Computed values

Task: estimate the r²SCAN result for La<sub>2</sub>PdCu<sub>5</sub> in Cmcm, #63.
Answer: energy of the cheapest swap of two unlike atoms 0.22 eV

Task: estimate the r²SCAN result for LiTiCoGe(111) surface in F-43m, #216 (ISPIN = 1) (remark: may be polar).
Answer: surface energy 1.77 J/m²

Task: estimate the r²SCAN result for Tl2Cu2SnTe4 in Ibam.
Answer: calculated band gap 0.00 eV

Task: estimate the a search for hops corrected in HSE06 (with a learned potential, which alone relaxed some or all structures) result for NiTiO<sub>3</sub> in R3c, #161 (ion: Cu, by: interstitial, directions: 1).
Answer: migration barrier for interstitial Cu along the easiest path, by HSE06 1.538 eV